Q: What does PBEsol give for Be1 Cd1 Se2 (Pmc21)?
A: The electron effective mass is 0.15 m0.

Task: estimate the r²SCAN result for Ag6 Cu1 In4 Ni1 (Cm).
Answer: highest phonon frequency at q = 0 for the cell used in the calculation 176.9 1/cm and formation energy referenced to the Amm2 phases of Ag3CuIn2 and Ag3NiIn2 0.717 meV per atom

Q: What does PBEsol give for MgBi4O8 (P-1)?
A: The mean atomic volume is 15.1 Å3/atom.

Q: What does optB88-vdW give for Hf3 Se4 Te2 (P-3m1)?
A: The density of states N(E) averaged over approximately EF ± 0.2 eV is 0.202 states/eV per atom.

Q: What does PET-MAD-S 1.6 (machine-learned potential) give for KYSTe (R3m) (remark: without LO-TO splitting)?
A: The highest phonon wavenumber at q = 0 (without LO–TO splitting) is 244 1/cm.

Q: What does r²SCAN give for Ba1 Bi4 Cs4 Sr3 (I-42m)?
A: The electron effective mass is 0.20 m0.

Task: estimate the LAK result for Nb6 Ni1 Pt1 (Pm-3).
Answer: density of states N(E) averaged over approximately EF ± 0.2 eV 1.036 states/eV per atom

Q: What does r²SCAN give for NbCoNiAl (F-43m) (-1% uniaxial strain along [111])?
A: The density of states N(E) averaged over approximately EF ± 0.2 eV is 0.680 states/eV per atom, the ⟨vF⟩ is 2.937 10⁵ m/s, the spin polarisation near the Fermi level is -52.33 %, the largest local magnetic moment (spin contribution) is 1.434 μB, the strain energy Es is 1.247 meV per atom and the uniaxial stress (tension positive) is -3.074 GPa.